Task: estimate the DFT (PBEsol) result for a (11-20) slab of WC-type NbN (t_film = 4.4 Å).
Answer: average nearest-neighbor distance 2.099 angstrom, film thickness measured between the outermost atomic centers 2.755 angstrom and shortest interatomic distance 2.055 angstrom

Q: What does DFT (PBE) give for a (110) slab of bct In (t_film = 17.1 Å)?
A: The average nearest-neighbor distance is 3.309 angstrom and the film thickness measured between the outermost atomic centers is 14.25 angstrom.